First-principles data

compound  symmetry  case  functional  remark  work function Φ [eV]
tetragonal Hf4CoAg  #123  (110)-oriented surface, 8.9 Å thick  HSE06  doubtful  3.95
trigonal Pt8Ag  #162  (0001)-oriented surface, 20.4 Å thick  PBEsol  -  5.76
hexagonal Ba2LaAg6  #191  (10-10)-oriented surface, 7.2 Å thick  r2SCAN  -  2.84
monoclinic Ta3Nb2VC6  #12  (010)-oriented surface, 14.0 Å thick  r2SCAN  -  3.78
B2 YAl  -  (110)-oriented surface, 10.1 Å thick  r²SCAN+rVV10  -  3.34
monoclinic BiMnSe3  #11  (010)-oriented surface, 12.7 Å thick  HSE06  -  5.08
trigonal CrTiHfN3  #156  (11-20)-oriented surface, 4.6 Å thick  HSE03  not the ground state; doubtful: this k-mesh is coarse for a metal  3.62
tetragonal Pt4GaSn  #123  (101)-oriented surface, 13.7 Å thick  r2SCAN  -  4.63
tetragonal GdPtSi  #109  (110)-oriented surface, 4.3 Å thick  PBEsol  -  3.51
BaMgAg  I4/mmm  (100) surface, 9.4 Å film  N12  -  2.49
Pd6NiAl2  -  (001)-oriented film, t_film ≈ 12 Å, surface ∥ parent {110}_tet, Mg replacing the outermost Al  r2SCAN  doubtful  4.38
trigonal Ru2Co  #164  (0001)-oriented surface, 18.9 Å thick  HSE06  doubtful  5.30
tetragonal Y5Bi4Se  #87  (100)-oriented surface, 14.5 Å thick  vdW-DF-cx  -  3.40
tetragonal CaIrCoSi2  #119  (100)-oriented surface, 5.9 Å thick  HSE06  -  4.23
Nb2Fe  I4/mcm  (100) surface, 12.0 Å film  r2SCAN  -  3.20
Nb2Co2GaSb  I-42d  (110) surface, 8.2 Å film  HLE16  -  4.45
MgNi2Ga  -  (110)-oriented film, t ≈ 8 Å, outermost Ga atoms replaced with Sn  HSE06  -  4.11
Ta4Ga2N  Pbam  (100) surface, 10.8 Å film  PBEsol  -  4.43
cubic TaW  #227  (311)-oriented surface, 7.7 Å thick  HSE06  -  4.04
hexagonal Os2B3  #194  (10-10)-oriented surface, 10.1 Å thick  LDA  -  5.46
AuCoS2  P2/c  (010) surface, 16.6 Å film  vdW-DF3-opt1  -  5.31
orthorhombic Ag3Cu7  #47  (110)-oriented surface, 4.0 Å thick  HSE06  doubtful: the cells may differ in a second way, such as a distortion that only some of them made, so their differences needn't come from the stated change  4.41
trigonal AuAg  #164  (10-11)-oriented surface, 9.6 Å thick  HSE06  doubtful  4.66
hexagonal ZrNiCuAl  #187  (11-20)-oriented surface, 4.1 Å thick  HSE06  -  4.20
Sr4S3  R-3m  (10-11) surface, 10.9 Å film  PBEsol  -  3.40
orthorhombic CaMg2Cu2  #36  (110)-oriented surface, 8.1 Å thick  HSE06  -  3.45
monoclinic Au4Sn2Bi3  #12  (010)-oriented surface, 4.2 Å thick  HSE06  -  4.52
tetragonal BaIrNiAs2  #119  (100)-oriented surface, 10.0 Å thick  rev-vdW-DF2  -  3.74
monoclinic Ca3Zn2Ge4  #12  (010)-oriented surface, 4.2 Å thick  HISS  -  3.24
hexagonal Zr2V3Pt  #194  (10-10)-oriented surface, 13.2 Å thick  HSEsol  -  3.57
Ta5Se2  -  neutral Se vacancy (V_Se) in a sheet, periodic cell with 28 atoms  AM05  doubtful  3.78
Zr2Ni4ZnAl  P-3m1  (10-10) surface, 14.1 Å film  HISS  -  3.69